{"compound": "monoclinic ZrO2", "space_group": "P21/c", "system": "Cl_O, charge +2, spin 1/2, on the O site with 3 Zr at a mean 2.09 Å, about C1 symmetry, nucleus: Zr with 6 O at 2.03 to 2.20 Å and 1 Cl at 2.48 Å, 4.2 Å from the atom with the most spin", "method": "DD-PBE0 on HSE06 geometries", "remark": "this charge is never the stable one; the isotropic part lacks core polarization", "axial ⁹¹Zr hyperfine coupling b (A∥ = a + 2b) [MHz]": -0.14}